We ran PBEsol+DMFT on the (100) facet of Bi2Br2MgMnS4 [C2/m, no. 12] (12.5 Å film) (remark: not the ground state) and found that its calculated band gap is 1.15 eV. We ran HISS on KPbP (potassium lead phosphide) [P63mc, no. 186] and found that its calculated band gap is 1.06 eV. When Ta4Ir5 [I4/mmm] is calculated with DFT-HSE06, the calculated band gap is 0.00 eV. We ran DFT-HSE06 on the (110) facet of Ba2Zn intermetallic [I4/mmm, no. 139] (8.6 Å film) and found that its calculated band gap is 0.00 eV. When the (100) facet of Pt2AuGa2 intermetallic [P4/mbm, no. 127] (7.4 Å film) is calculated with DFT (LDA), the calculated band gap is 0.00 eV. When BaAu2Si (barium gold silicide) [I41/amd, no. 141] is calculated with DFT-HSE06, the calculated band gap is 0.00 eV. We ran PBE0-1/3 on BrI3Ta [C2/m, no. 12] and found that its calculated band gap is 2.21 eV. We ran DFT-HSE06 on As4CdGe2Zn [I-4, no. 82] and found that its calculated band gap is 0.72 eV. We ran HISS on Co4Pt3Mn2 intermetallic [C2/m, no. 12] and found that its calculated band gap is 0.00 eV. When AlBHgO6Sn [R3, no. 146] is calculated with DFT-HSE06, the calculated band gap is 2.97 eV. We ran HISS on Zr3FeAl3Si2 (zirconium iron aluminum silicide) [P-62m, no. 189] and found that its calculated band gap is 0.00 eV. When the (10-11) surface of Mn3Fe [P63/mmc] (11.5 Å film) is calculated with optB86b-vdW, the calculated band gap is 0.00 eV. When an isolated sheet of S2Se2SnZr [C2/m, no. 12] (2 layers) is calculated with r2SCAN-L, the calculated band gap is 0.30 eV. When Bi2Sb2S3Te3 [Pm] is calculated with HSE06+D3, the calculated band gap is 0.60 eV. We ran HISS on MnSn intermetallic [P6/mmm, no. 191] and found that its calculated band gap is 0.00 eV. We ran HISS+SOC on the (100) facet of BaMgS2 (barium magnesium sulfide) [Pnma, no. 62] (10.7 Å film) and found that its calculated band gap is 2.81 eV. When the (100) facet of ZrNi2Cu intermetallic [I4/mmm, no. 139] (3.8 Å film) is calculated with DFT-r2SCAN, the calculated band gap is 0.00 eV. When Cl2O2Pb2Sr [C2/m, no. 12] is calculated with B1WC, the calculated band gap is 3.39 eV. When NbSe4 [P4/mcc] is calculated with DFT-HSE06, the calculated band gap is 0.00 eV. When Zr2CrN3 (zirconium chromium nitride) [Immm, no. 71] is calculated with HISS, the calculated band gap is 0.00 eV. We ran HISS on the (110) surface of MgZrN2 [I41/amd] (4.7 Å film) and found that its calculated band gap is 1.34 eV. We ran DFT-PBEsol on the (010) facet of V2Ru intermetallic [Cmcm, no. 63] (12.6 Å film) and found that its calculated band gap is 0.00 eV. When Mg2IrZn2 intermetallic [C2/c, no. 15] is calculated with DFT-HSE06, the calculated band gap is 0.00 eV. We ran DFT-HSE06 on the (101) facet of V5S4 (vanadium sulfide) [I4/m, no. 87] (5.9 Å film) and found that its calculated band gap is 0.00 eV. We ran HISS+SOC on the (110) surface of SrAgBi [F-43m] (12.5 Å film) and found that its calculated band gap is 0.49 eV. We ran GW (G0W0 from HSE06) on NaCd2InS4 (sodium cadmium indium sulfide) [Cm, no. 8] and found that its calculated band gap is 2.88 eV. We ran HSE12s on YCo4Sn2Ge4 [I-42m] and found that its calculated band gap is 0.00 eV. When the (100) facet of CaY2O2 (calcium yttrium oxide) [I4/mmm, no. 139] (9.7 Å film) is calculated with r2SCAN+D3(BJ), the calculated band gap is 0.00 eV. When the (100) facet of AgLiO4S [I-4, no. 82] (12.7 Å film) is calculated with HSEsol, the calculated band gap is 4.63 eV. When Ni5AlSe2 (nickel aluminum selenide) [I4/mmm, no. 139] is calculated with HSE06+D3(BJ), the calculated band gap is 0.00 eV. We ran DFT-HSE06 on the (11-20) surface of Sc4Pt2AgZn [R-3m] (7.0 Å film) and found that its calculated band gap is 0.00 eV. When Ir3Pt intermetallic [P4/mmm, no. 123] is calculated with DFT-r2SCAN, the calculated band gap is 0.00 eV.